DFT results

At the HSE06 ΔSCF on r2SCAN+rVV10 geometries level, a surface Al atom (bonded to 3 O, and to C of the adsorbate; 0.7 Å above the adsorbate-free surface's top heavy atom) beside reacted SiMe3(OH) (split into C2H7OSi (on Al and O) and CH3 (on Al)) on bare alpha-Al2O3 (0001) (coverage 0.73 per nm²) (remark: its lab check passed, but had no case like this; other products may be lower) shows a binding energy offset of the aluminum 2p3/2 photoemission peak from the substrate's own peak of -0.64 eV.